DFT (r2SCAN) gives GaZnGeN3 (C222_1) (temperature: 300, carriers: electrons, doping: 19) a ratio of the maximum n-type power factor along the best axis to the worst-axis power factor at the same carrier concentration (AMSET, 300 K) of 1.1, a maximum figure of merit zT under electron doping at room temperature using an assumed lattice thermal conductivity of 0.18, a deformation potential Ξ of the conduction band of 6.7 eV, an ε_inf specified in the AMSET settings of 5.6, a relative permittivity εr (static, AMSET input) of 10.1 and an effective polar-mode energy Epo of 84 meV.